DFT results

crystal & space group & system & method & result & measured \\
\hline
CrZrO$_4$ & C2/c & - & Boltzmann equation in r2SCAN+U & share of the lattice thermal conductivity that is tunnelling between modes at 300 K by the Boltzmann equation in r2SCAN+U 8.87 %; mean width of the phonons, as a share of their frequency, in r2SCAN+U at 300 K 2.4 % & - \\
Li$_2$ZrN$_2$ & P$\bar{3}$m1 & gap: HSE06, wavelength: 589, thickness: 500 & r2SCAN with independent particles and HSE06's gap, at long wavelengths & long-wave refractive index by independent particles 2.53; long-wave birefringence by independent particles 0.276 & - \\
CaNi$_5$ & P6/mmm & - & r2SCAN+rVV10 & density 6.98 g/cm³; energy above competing phases 7 meV/atom; cohesive energy 4.52 eV/atom; states at Fermi level 0.86 per eV per atom & density 6.61 g/cm³ (CaCu5 type, calculated from lattice parameters) \\
AlSiP & P3m1 & temperature: 300 & Boltzmann equation in r2SCAN & mean lattice thermal conductivity at 300 K by the Boltzmann equation in r2SCAN 92.03 W/(m K); lattice thermal conductivity in its worst direction at 300 K by the Boltzmann equation in r2SCAN 83.20 W/(m K); ratio of the best direction's lattice thermal conductivity to the worst's at 300 K by the Boltzmann equation in r2SCAN 1.16; mean width of the phonons, as a share of their frequency, at 300 K by the Boltzmann equation in r2SCAN 0.29 %; share of the lattice thermal conductivity that is tunnelling between modes at 300 K by the Boltzmann equation in r2SCAN 0.25 % & - \\
BaSiO3 & P21/c & - & hybrid DFT (HSE06) & calculated least direct gap 6.49 eV & - \\
Rb$_2$PdP$_2$ & Cmcm & (110) face & DFT (r2SCAN) & surface energy 0.26 J/m2 & - \\
AgMn4Se8 & F-43m & - & hybrid DFT (HSE06) & calculated band gap 0.00 eV & - \\
ordered Cd$_{0.25}$Zn$_{0.75}$S & Pmn2$_1$ & temperature: 600, bands: hse06, carriers: holes, doping: 19 & phonons at Γ and the response to a field (r2SCAN) & static permittivity, as AMSET was given it 8.7; polar phonon's effective energy 40 meV & - \\